{"formula": "Zr6CN5", "sg": "C2/m", "xc": "DFT (LDA)", "volume [Å³/atom]": 11.8}
{"formula": "HfZr2N3", "sg": "#139", "case": "(001) face, 6.9 Å thick film", "xc": "DFT-PBEsol", "density of states within about 0.2 eV of the Fermi level [states/eV per atom]": 0.318}
{"formula": "ZrPtSi2", "sg": "#31", "case": "neutral Si-site vacancy (VSi) (next to 4 Pt, 3 Si and 3 Zr), relative to the pure elements, supercell of 32 atoms", "xc": "DFT-PBEsol", "defect formation energy [eV]": 0.33}
{"formula": "ordered Mg0.2Zn0.8O", "sg": "#44", "xc": "DFT-PBE", "remark": "doubtful: it includes the strain energy of another functional's geometry", "energy of formation [eV/atom]": -1.65}
{"formula": "Li2AuGe", "sg": "#216", "case": "neutral Li-site vacancy (VLi) (next to 4 Au and 4 Li), relative to the pure elements, supercell of 32 atoms", "xc": "PBE+D3(BJ)", "remark": "doubtful: it includes the strain energy of another functional's geometry", "defect formation energy [eV]": 1.51}
{"formula": "GeHfO4", "sg": "P63mc", "case": "(10-10) surface, 5.2 Å film", "xc": "DFT-r2SCAN", "electron affinity [eV]": 4.30}
{"formula": "Fe3Pt", "case": "(111)-cut slab, approx. thickness 9 Å, Ni instead of the outermost Fe", "xc": "DFT-PBE", "work function [eV]": 4.94}
{"formula": "Be3Zn3Se3TeS2", "sg": "P31m", "xc": "MACE-MPA-0 (machine-learned potential)", "volume [Å³/atom]": 20.4}
{"formula": "Au2InGa2", "case": "(0001)-cut slab, ≈13-Å-thick layer, indices in the ordered crystal's lattice basis", "xc": "DFT-PBEsol", "lattice constant a [Å]": 4.233, "mean distance to the nearest neighbour [Å]": 2.618, "height between the outermost atoms [Å]": 10.68}
{"formula": "VOTe", "sg": "#65", "case": "(100) face, 12.8 Å thick film", "xc": "SevenNet-0 (machine-learned potential)", "surface energy [J/m2]": 0.14}
{"formula": "CoBi3", "sg": "#62", "case": "In on the Bi site (InBi) (site 3 of 3), with 8.33% indium", "xc": "DFT-PBE", "lattice constant a [Å]": 8.859, "lattice constant b [Å]": 4.097, "lattice constant c [Å]": 11.71, "mean distance from the doped site to its nearest neighbour [Å]": 2.812, "change in volume per atom [%]": -1.464}
{"formula": "ordered Ga0.5Al0.5As0.5Sb0.5", "sg": "#25", "case": "Pb on the Ga site (PbGa), 1 out of 8", "xc": "PBE+D3", "remark": "doubtful: it includes the strain energy of another functional's geometry", "substitution energy [eV]": 1.17}
{"formula": "ordered K0.5Na0.5LaTi2O6", "sg": "#44", "xc": "SCAN", "remark": "doubtful: it includes the strain energy of another functional's geometry", "energy of mixing from KLaTi2O6 and NaLaTi2O6 in the Amm2 structure [meV/atom]": 0.635}
{"formula": "FeN", "sg": "I-4m2", "case": "Se substituting for N, under +2.4% of biaxial strain in the (001) plane, 12.5% Se", "xc": "DFT (LDA)", "density of states within about 0.4 eV of the Fermi level [states/eV per atom]": 0.810, "spin polarisation near the Fermi level [%]": -16.04, "net spin moment of the cell [μB]": 2.176, "largest spin moment on one atom [μB]": 0.554}
{"formula": "Ge3SSeTe", "sg": "P3m1", "case": "(11-20) surface, 6.0 Å film", "xc": "DFT-r2SCAN", "ionization energy [eV]": 4.73}
{"formula": "zinc-blende boron phosphide", "case": "(110) face, 8.0 Å thick film", "xc": "WC", "ionization energy [eV]": 5.50}
{"formula": "ordered ScZnAl0.5In0.5O4", "sg": "#8", "xc": "DFT-PBEsol", "energy of formation [eV/atom]": -2.41}
{"formula": "Cd4HgTe2Se3", "sg": "Cm", "xc": "DFT-PBE", "remark": "doubtful: it includes the strain energy of another functional's geometry", "energy of mixing from Cd4HgTe5 and Cd4HgSe5 in the Imm2 structure [meV/atom]": 12.68}
{"formula": "ordered Sn0.5Ge0.5S", "sg": "#26", "xc": "r2SCAN+rVV10", "remark": "doubtful", "mean electron mass [m_e]": 0.34}
{"formula": "Ga3PAsSb", "sg": "#8", "case": "(010) face, 8.1 Å thick film", "xc": "DFT-PBEsol", "mean distance to the nearest neighbour [Å]": 2.405, "distance between the film's outermost nuclei [Å]": 6.934, "shortest distance between two atoms [Å]": 2.320}
{"formula": "TaMn2Al", "sg": "#225", "case": "(110) face, 4.2 Å thick film", "xc": "DFT-PBEsol", "density of states within about 0.2 eV of the Fermi level [states/eV per atom]": 0.827, "spin polarisation near the Fermi level [%]": -32.21, "largest spin moment on one atom [μB]": 1.900}
{"formula": "thortveitite-type lutetium pyrosilicate", "case": "(110) face, 15.9 Å thick film", "xc": "DFT-HSE06", "ionization energy [eV]": 7.84}
{"formula": "ordered In0.5Ga0.5N", "sg": "#156", "case": "(11-20) face, 6.8 Å thick film", "xc": "DFT-PBE", "surface energy [J/m2]": 1.19}
{"formula": "HfSn2SiO8", "sg": "#2", "xc": "DFT-PBE", "density [g/cm³]": 7.551, "mean distance to the nearest neighbour [Å]": 1.916, "lattice constant a [Å]": 4.978, "lattice constant b [Å]": 5.022, "lattice constant c [Å]": 5.054, "mean distance from Sn to its 6 nearest neighbours [Å]": 2.103}